DFT results

With r²SCAN+rVV10, we obtain for amorphous HfO2 with 6.7 F per nm², with adsorbed NF3 (coverage 0.84 per nm², intact) (remark: one small patch, and a learned potential made the glass; the surface is metastable, as it has a lower form; at best metastable, as a reacted form is lower in r2SCAN+rVV10) a min. d(N–Hf), adsorbate N to surface Hf of 2.67 Å and a maximum change in F–N bond length upon adsorption of -0.019 Å.